Calculated properties

Formula & Symmetry & Case & Functional & Result \\
\hline
eta-TiNi₃(0001) surface & P6₃/mmc, #194 & slab thickness = 14.4 Å & r²SCAN & workfunction 5.13 eV \\
MgZn₃Te₄ & P4̄3m, #215 & - & PBE+D3 & electron effective mass m* 0.11 mₑ \\